First-principles data

hybrid DFT (HSE06) run on gadolinium copper oxide (Gd3CuO6) [P-1], (110) surface, film 8.8 angstroms in thickness finished: largest spin moment on one atom = 6.919 μB
DFT (r2SCAN) run on intermetallic FeCo2Ni [P3m1] finished: density of states within about 0.4 eV of the Fermi level = 0.781 states/eV per atom, spin polarisation near the Fermi level = -66.38 %, largest spin moment on one atom = 2.816 μB